| compound | space group | system | theory | remark | result |
|---|---|---|---|---|---|
| InBiO<sub>2</sub> (indium bismuth oxide) | R-3m | (10-10) surface, 8.7 Å thick layer | HISS | - | work function 3.71 eV |
| 1T-hafnium(IV) sulfide | - | Re<sub>Hf</sub> center, 1/9 substitution | LDA | - | calculated gap between filled and empty levels 0.016 eV |
| Ge4SSe2Te | - | Sb substituting for Se (site 1 of 2) in a sheet, 1 in 8 | r2SCAN | doubtful: it relaxed to a cell whose proportions differ from the given one's by over 8% | work function 4.53 eV |
| neptunium(III) iodide (NpI<sub>3</sub>) | Cmcm | nanosheet, 1L nanosheet | rVV10+SOC | - | largest spin moment on one atom 3.711 μB; largest orbital moment on one atom, in size 3.068 μB |
| In2TeS | Pmn21 | - | PBEsol | - | electron effective mass 0.18 m_e |
| TiSiC2 | P-4m2 | neutral C vacancy (next to 2 Si and 2 Ti), 32-atom cell | HSE06 | doubtful | calculated widest gap near the Fermi level 0.504 eV; net spin moment of the cell 0.000 μB |
| CaMg<sub>2</sub>LaAg<sub>4</sub> intermetallic | R-3m | Mg<sub>La</sub><sup>0</sup> center, calculated in a cell of 32 atoms | r2SCAN | - | density of states within about 0.4 eV of the Fermi level 0.508 states/eV per atom |
| Co<sub>2</sub>ZnAl<sub>3</sub> intermetallic | P4/mmm | - | PBEsol | - | volume 12.4 Å³/atom |